DFT results

| Formula | Case | Method | Distance from As to its nearest bonded Ga neighbour [angstrom] | Longest As-Ga bond distance [angstrom] | Surface–adsorbate As–C bond length [angstrom] |
|---|---|---|---|---|---|
| GaAs(110) (clean surface) | surface As atom (bonded to 3 Ga, and to C of the adsorbate; 0.4 Å below the adsorbate-free surface's top heavy atom) beside intact adsorbed hexafluoroacetylacetone (enol), adsorbed at an areal density of 0.74/nm² | r²SCAN+rVV10 | 2.45 | 2.46 | 2.05 |